Calculated properties

Calculations on atomic C coadsorbed with 3.7 preadsorbed CHC per nm² on Ir(211) (slab area 1.09 × 10⁻¹⁴ cm² per cell) with rev-vdW-DF2 (remark: the search may have missed a lower arrangement of the layer) yield a shortest interfacial C–Ir bond, adsorbate C to surface Ir of 1.92 Å.